Simulation summary

## GaTeCl (Pnnm, #58), 2D sheet, 2-layer slab
PBE+D3(BJ) results
VBM depth below vacuum: 6.53 eV

## orthorhombic LaScO3 (Pnma), (001) surface, 8.5 Å film
GGA-PBEsol results
VBM depth below vacuum: 5.68 eV

## SrTe, (110) film, about 9 Å thick, with Zn for the outermost Sr
GGA-PBE results
VBM depth below vacuum: 5.67 eV

## ordered MoS1.5Se0.5 (C2/m, #12), 2D sheet, 1-layer
PBE+D3(BJ) results
remark: doubtful
VBM depth below vacuum: 5.52 eV

## MgZnSSe (11-20) (P3m1, #156), t_film = 8.0 Å
HSE06@PBE results
VBM depth below vacuum: 6.80 eV

## BiSbSe3, 2D sheet
revTPSS results
remark: doubtful
VBM depth below vacuum: 5.72 eV

## ordered Ga0.4Al0.6As (100) (I-4m2, #119), t_film = 6.1 Å
GGA-PBE results
VBM depth below vacuum: 5.22 eV

## ordered Ga0.8Al0.2P (11-20) (R3m, #160), t_film = 7.6 Å
LDA results
VBM depth below vacuum: 5.59 eV

## orthorhombic distrontium silicide (010) (Pnma, #62), t_film = 7.7 Å
GGA-PBEsol results
VBM depth below vacuum: 2.15 eV

## Hf2N2O (001) (C2/c, #15), t_film = 9.6 Å
GGA-PBEsol results
VBM depth below vacuum: 2.65 eV

## HfO2 (Pca21), (100) surface, 10.4 Å film
HSE06@PBE results
VBM depth below vacuum: 8.41 eV

## ordered Zr0.5Ti0.5O2 (010) (P21212, #18), t_film = 12.8 Å
HSE03 results
VBM depth below vacuum: 7.51 eV

## Y2ScInN4 (11-20) (R-3m, #166), t_film = 8.3 Å
GGA-PBEsol results
VBM depth below vacuum: 3.11 eV

## boron monophosphide (BP) (P63/mmc, #194), 2D sheet, 3-layer slab
HSE results
VBM depth below vacuum: 5.47 eV

## Sr2CaF6 (11-20) (P-3m1, #164), t_film = 7.9 Å
LDA results
VBM depth below vacuum: 6.95 eV

## Mg5ZnO6 (010) (Cmmm, #65), t_film = 19.0 Å
HSE results
VBM depth below vacuum: 5.49 eV